(CH3)2NNH2 adsorbed on Ru(0001) precovered with 1.3 dmbd per nm², 1.59 nm² cell, dmbd: 2,3-dimethylbutadiene
functional: rev-vdW-DF2
shortest bond from adsorbate N to surface Ru: 2.19 Å
C-N bond length within the adsorbate: 1.48 Å
N-N bond length within the adsorbate: 1.49 Å